First-principles data

DD-PBE0 on HSE06 geometries gives Sc on Hf's site next to interstitial H in HfZrO4 (Pc) (polar orthorhombic phase, Hf and Zr in alternate (001) planes, charge -1, spin 1/2, about C1 symmetry, nucleus: Zr with 7 O at 2.06 to 2.30 Å, with the most spin) (remark: hardly checked against measurements for such a metal; this charge is never the stable one; much of the isotropic part may be the PAW potential's error; the isotropic part is numerically unsure by about 3 MHz; the orbital term is left out, and may be large; the isotropic part lacks core polarization) an isotropic component of the ⁹¹Zr hyperfine tensor of 44.4 MHz.